DFT results

compound & system & theory & min. F-Cu interatomic distance, d_min [angstrom] & QTAIM (Bader) atomic charge of the F solute [e] & extra boundary-normal displacement of the grains compared with the clean boundary (positive = expansion) [angstrom] \\
\hline
F at the Σ5 (210)[001] symmetric tilt grain boundary in fcc Cu & substituting for Cu, 3.5 solute atoms per nm² & r²SCAN & 2.00 & -0.77 & -0.04 \\